DFT results

Compound	Symmetry	Method	Remark	Enthalpy of formation [eV per atom]
YInGa2Al2As6	Cm	GGA-PBEsol	-	-0.37
BiSbSe3	Pnma	PBE+D3(BJ)	-	-0.33
Sn3SSe2	P-3m1	GGA-PBEsol	-	-0.45
Hf2SnO6	I4/mmm	SevenNet-0 (machine-learned potential)	-	-2.80
Rb2AuAlF6	Fm-3m	GGA-PBEsol	-	-2.58
Ta2Se3Te	P3m1	PBE+D3(BJ)	-	-0.67
PbZrBr6	P312	SevenNet-l3i5+D3(BJ) (machine-learned potential)	-	-1.43
Rb5Cl4I	P4/mmm	r²SCAN	doubtful: it includes the strain energy of another functional's geometry	-2.02
Ti4PtZn	C2/m	PBE+rVV10L	doubtful: it includes the strain energy of another functional's geometry	-0.40
fresnoite (Ba2TiSi2O8)	-	r2SCAN+rVV10	doubtful: it includes the strain energy of another functional's geometry	-3.36
TaTiSi2	R-3m	GGA-PBEsol	-	-0.31
TaSbO5	Pmc21	GGA-PBEsol	-	-2.06